DFT results

With r2SCAN, we obtain for a Zn atom (bonded to 3 O; 3.12 Å from the defect) at an O vacancy (charge +2; the missing O was bonded to 1 In, 1 Ga and 1 Zn; nearest metals In at 1.8 Å, Zn at 2.1 Å, Ga at 2.5 Å, Zn at 2.8 Å and Zn at 3.1 Å) in low-density non-crystalline InGaZnO₄ (mass density 5.24 g/cm³) (remark: such values missed their lab check; a learned potential made the glass; includes a lasting rearrangement of the glass) a quadrupole coupling C_Q of ⁶⁷Zn of 41.6 MHz and a field-gradient asymmetry η of 0.78. With HSE06 ΔSCF on r²SCAN geometries, we obtain for an oxygen vacancy next to substitutional magnesium on the silicon site in α-quartz SiO₂ (charge -2, atom: O with 1 Si at 1.55 Å and 1 Mg at 1.90 Å, 1.9 Å from the defect) (remark: such values missed their lab check) a core-level O 1s binding-energy shift (relative to the perfect crystal) of -4.39 eV.